crystal	space group	functional	calculated band gap [eV]
YCu3Co4O12 (yttrium copper cobalt oxide)	Im-3	HSE06	2.19